{"formula": "intermetallic Pd2Cu3Zn4", "sg": "C2/m", "xc": "r²SCAN", "heat of formation [eV atom⁻¹]": -0.29}
{"formula": "Sr2Ag3Sn5", "sg": "Ibam", "xc": "r²SCAN", "heat of formation [eV atom⁻¹]": -0.36}
{"formula": "Cu2O2F", "sg": "I4/mmm", "xc": "r²SCAN", "heat of formation [eV atom⁻¹]": -0.86}
{"formula": "niobium ruthenium boride (Nb2Ru6B)", "sg": "Fm-3m", "xc": "r²SCAN", "heat of formation [eV atom⁻¹]": -0.32}